When a surface Mo atom (bonded to 2 O and 10 Mo, and to N of the adsorbate; 1.0 Å below the adsorbate-free surface's top heavy atom) beside the adsorbed product of the step Ti(NMe2)4 → Ti(NMe2)3* + NMe2* on Mo(110) with one threefold-site O atom per two top-layer Mo atoms (2×1 periodicity) (areal coverage of 0.89 per square nanometer) is calculated with RPBE ΔSCF on r2SCAN+rVV10 geometries (remark: its lab check passed, but had no case like this; the product may have lower forms), the core-level Mo 3d5/2 binding energy (from the Fermi level, calibrated to one measured line) is 228.35 eV and the core-level Mo 3d5/2 binding-energy shift (relative to the substrate's own line) is 0.46 eV.